Calculated properties

- TmScRh$_{2}$Te$_{2}$ (P$\bar{4}$m2), element: Te: r2SCAN+rVV10, harmonic root-mean-square displacement of Te along one axis at 298 K by r2SCAN with dispersion forces 0.068 Å
- Tm2Te3 (Fddd): r2SCAN+rVV10, harmonic root-mean-square displacement of Te along one axis at 298 K by r2SCAN with dispersion forces 0.1 Å
- ScHf3Zr2CuTe2 (P3121): r2SCAN+rVV10, harmonic root-mean-square displacement of Te along one axis at 298 K by r2SCAN with dispersion forces 0.067 Å
- MgTe (P6$_{3}$/mmc), element: Te: r2SCAN+rVV10, harmonic root-mean-square displacement of Te along one axis at 298 K by r2SCAN with dispersion forces 0.099 Å